Calculated properties

[ωB97X] BSeF (space group R3m, rhombohedral): theoretical VBM–CBM gap = 8.8 eV
[HSEsol] CaYAg2Ge2 (space group P-3m1): frequency of the lowest Γ-point optical mode (negative values denote imaginary frequencies) = -39.14 cm-1
[r²SCAN+D3(BJ)] InSbS₃ (space group Cmc2₁, orthorhombic), +2.4% uniaxial strain along [010], other dimensions held: ⟨dNN⟩ = 2.584 Å, shortest S–neighbor distance in the first coordination shell = 2.547 Å, first-shell S bond distance (max.) = 3.028 Å
[HISS] SnPtMgLi (space group F-43m, cubic): density of states within about 0.2 eV of the Fermi energy = 0.223 states/eV per atom, average Fermi velocity = 11.81 10⁵ m/s
[DFT (r2SCAN)] SnBa₂GeO₆ (space group P2₁, monoclinic): static εr = 11
[DFT (LDA)] Se2I (space group C2/m): cell volume per atom = 29 A^3/atom
[rVV10] zirconium triselenide (ZrSe₃) (space group P2₁/m, monoclinic), -3% biaxial strain in the (001) plane: frequency of the lowest Γ-point optical mode (negative values denote imaginary frequencies) = 33.45 cm-1
[rVV10] Al₂Ga₂Te₃S₃ (space group Cm, monoclinic): formation enthalpy = -0.6 eV/atom